Computed values

We ran LDA on the (001) face of TiGaAlGe [P4/nmm] and found that its surface energy is 1.19 J/m². When the (01-12) face of MgBe₂(PO₄)₂ [P-3c1] is calculated with r²SCAN, the surface energy is 0.55 J/m². We ran r2SCAN+rVV10 on the (11-2) face of Cs₄Bi₂O₅ [P-1] and found that its surface energy is 0.27 J/m². When the (001) face of LiRuAl₂ [P4/mmm] is calculated with r²SCAN, the surface energy is 0.97 J/m².